HfOs (Pm-3m) | DFT-PBEsol | phonon-limited resistivity at 300 K along the best direction: 3.67 μΩ cm | ratio of the highest to the lowest resistivity by direction: 1.00 | phonon-limited resistivity at 77 K by Ziman's formula: 0.54 μΩ cm | rise of the phonon-limited resistivity with temperature at 300 K: 0.36 % per K | Drude lifetime of the electrons at 300 K: 65.0 fs | plasma energy in PBEsol: 4.53 eV
cubic C1 La1 Rh3 (Pm-3m) | DFT-r2SCAN | formation energy: -0.41 eV per atom
trigonal H1 In1 Pb1 Sr1 (P3m1) | DFT-r2SCAN | density: 6.66 g/cm³ | energy above competing phases: 58 meV/atom | cohesive energy: 2.77 eV/atom
hexagonal Mo3 P2 Si1 Zr3 (P-62m) | r²SCAN, from the Fermi surface | mean plasma frequency: 2.53 eV
orthorhombic O2 Te1 (Pbcn) | DFT-r2SCAN | density: 4.96 g/cm³ | cohesive energy: 3.69 eV/atom; vs experiment: O2 Te1 (P41212): cohesive energy = 241.8 kcal/mol; O2 Te1 (tetragonal 422, P41212): density = 5.99 g/cm³
ZrTiTe2 (P-6m2) | DFT-HSE06 | theoretical band gap: 0.00 eV
Na3TaO4 (C2/m) | DFT-HSE06 | theoretical least direct gap: 6.38 eV | density: 5.31 g/cm³
monoclinic Cd1 Ge2 Mn1 Na1 (P21/m) | DFT-r2SCAN | magnetic moment: 0.00 μB per atom
orthorhombic Al1 Os2 Si1 (Pmma) | DFT-r2SCAN | magnetic moment: 0.00 μB per atom
monoclinic F1 O2 V1 (Cc) | DFT-r2SCAN | formation energy: -2.64 eV per atom
Li2Sb (Pmmn) | DFT-r2SCAN | magnetic moment: 0.00 μB per atom
beta-BaCu2S2 | r²SCAN, quasi-harmonic to first order | mean linear thermal expansion at 300 K by r2SCAN: 24.3 10⁻⁶/K | mean Grüneisen parameter at 300 K by r2SCAN: 2.50 | thermal pressure coefficient at 300 K by r2SCAN: 5.14 MPa/K